Mn3Fe8Si5 (manganese iron silicide) (space group Pm-3m, cubic)
functional: r2SCAN
slope of ln(magnetic moment) vs. ln(volume): 2.00
bulk modulus (K): 235 GPa

Pd-Sn compound Pd5Sn3 (space group Cmmm, orthorhombic)
functional: r2SCAN
reflectance at 450 nm: 43 %
reflectance at 550 nm: 55 %
reflectance at 633 nm: 58 %
reflectance at 650 nm: 59 %

LiCr5Se8 (lithium chromium selenide) (space group Cm, monoclinic)
functional: r2SCAN
electron mass 23° off the [101] direction: 1.2 m0
electron effective mass me* along the b direction: 1.5 m0
electron mass 16° off the [10−1] direction: 5.2 m0

Mn2GeC (space group P6_3/mmc, hexagonal)
functional: r2SCAN
mean atoms-in-molecules (AIM) charge on Mn: 0.90 e
mean atoms-in-molecules (AIM) charge on Ge: -0.43 e
mean atoms-in-molecules (AIM) charge on C: -1.36 e

CsIr2Sb2 (cesium iridium antimonide) (space group I4/mmm, tetragonal)
functional: r²SCAN+rVV10
perceptual lightness L*: 71
a* value: -5
b*: 5
chroma in the CIE L*a*b* colour space: 7

Sb3Te (space group Cmcm, orthorhombic)
functional: r²SCAN+rVV10
antimony 5s occupation number per atom: 1.8
antimony 5s band centre (filled states only, Fermi level at zero): -9.27 eV
antimony 5p occupation number per atom: 3.1
antimony 5p band centre (filled states only, Fermi level at zero): -3.27 eV
tellurium 5s occupation number per atom: 1.9
tellurium 5s band centre (filled states only, Fermi level at zero): -11.74 eV

LaCu3P2 (lanthanum copper phosphide) (space group C2/m, monoclinic)
functional: r2SCAN
modulus of elasticity in shear: 36.1 GPa
elastic modulus: 95.5 GPa
Poisson's coefficient ν: 0.32
mass per unit volume: 6.60 g/cm^3
bulk modulus (K): 85.3 GPa
universal anisotropy factor AU: 3.3

Nb3WTe7Se (space group R3m, rhombohedral)
functional: r²SCAN+rVV10
DOS at EF with SOC: 0.32 per eV per atom

ordered Cs0.5Rb0.5Po2 (space group P4/mmm, tetragonal)
functional: r²SCAN+rVV10
mean atoms-in-molecules (AIM) charge on Cs: 0.74 e
mean atoms-in-molecules (AIM) charge on Rb: 0.77 e
mean atoms-in-molecules (AIM) charge on Po: -0.38 e

Ag-Cu-Sn compound Ag2CuSn (space group F-43m, cubic)
functional: r2SCAN
mean atoms-in-molecules (AIM) charge on Ag: -0.10 e
mean atoms-in-molecules (AIM) charge on Cu: 0.01 e
mean atoms-in-molecules (AIM) charge on Sn: 0.19 e

LiTaMo2O6 (space group R3)
functional: r²SCAN+U shifted to the HSE06 gap
refractive index for 589 nm light polarised normal to the c axis: 2.40
index of refraction for c-polarized light (589 nm): 2.36

Hf(SO4)2 (hafnium sulfate) (space group Pnma, orthorhombic)
functional: r2SCAN
minimum sulfur–oxygen bond distance d_min: 1.43 angstrom
minimum hafnium–oxygen bond distance d_min: 2.05 angstrom

MnCmSe3 (space group Cmcm, orthorhombic)
functional: r2SCAN
minimum manganese–selenium bond distance d_min: 2.54 angstrom
shortest Cm–Se bond length: 2.92 angstrom

Hf-Zr-Fe-Ru compound HfZrFeRu (space group F-43m, cubic)
functional: r2SCAN
slope of ln(magnetic moment) vs. ln(volume): 2.84
bulk modulus (K): 172 GPa

Hf4BiSbP2 (space group P-6m2, hexagonal)
functional: r2SCAN
real relative permittivity (n² − k²) at 633 nm: 3.1
imaginary part of the relative permittivity at 633 nm: 15

CuSe3I (space group R-3m, rhombohedral)
functional: r²SCAN+rVV10 shifted to the HSE06 gap
refractive index for 589 nm light polarised normal to the c axis: 3.41
index of refraction for c-polarized light (589 nm): 2.82

CoNi3Al4 (space group P4/mmm)
functional: r2SCAN
V/N: 12 Å³/atom

C14H17BrCl2N2S (space group P-1)
functional: r²SCAN+rVV10
electric field gradient Vzz at S: 18.6 ×10²¹ V/m²
quadrupole asymmetry parameter for sulfur: 0.76
magnitude of CQ(S): 31.2 MHz
highest-frequency S NQR line: 17.0 MHz

Y4SnSb2 (yttrium tin antimonide) (space group I-42d, tetragonal)
functional: r²SCAN+rVV10
electronic density of states at the Fermi level N(EF): 0.48 per eV per atom

Ba2Al2S5 (barium aluminum sulfide) (space group C2/c, monoclinic)
functional: r²SCAN+rVV10 shifted to the HSE06 gap
energy at which direct absorption first reaches 1 per micrometre: 4.56 eV
computed blueshift of the absorption onset from the bandgap: 0.32 eV
energy at which direct absorption first reaches 10 per micrometre: 4.94 eV
direct-transition absorption coefficient α(589 nm): 0.00 per μm
photovoltaic efficiency limit of a 0.5 μm film from direct optical transitions: 0.0 %

C19H12ClN3O (space group P-1, triclinic)
functional: r²SCAN+rVV10
conduction-band effective mass at 2° from the a axis: 2.5 m0
electron mass 8° off the [111] direction: 18 m0
electron mass 8° off the [01−1] direction: 38 m0

Sc-Ni-Zn compound ScNiZn5 (space group P4/mmm, tetragonal)
functional: r2SCAN
ħω_p (intraband, unscreened): 5.40 eV
minimum unscreened plasma energy over polarizations: 5.24 eV
lowest plasmon energy: 13.26 eV
negative of the ratio of the real to the imaginary part of the permittivity at 633 nm: 0.46
solar absorptance at zero transmittance: 33 %
visible light transmittance of a 10 nm film: 27 %

Ba-Mg-Ga compound BaMgGa (space group Pnma, orthorhombic)
functional: r2SCAN
mean Bader basin volume V_Bader of Ba: 30.6 Å^3
mean Bader basin volume V_Bader of Mg: 12.1 Å^3
mean Bader basin volume V_Bader of Ga: 46.1 Å^3

Ca-In-Sn compound Ca2In7Sn2 (space group C2/m, monoclinic)
functional: r2SCAN
remark: metallic, and in good metals electrons carry most of the heat
K/G: 3.72
longitudinal elastic wave velocity (vl): 3.02 km s⁻¹
transverse sound velocity: 1.34 km s⁻¹
Debye-averaged speed of sound: 1.51 km s⁻¹
Debye temperature: 150 K
minimum phonon thermal conductivity: 0.35 W/m-K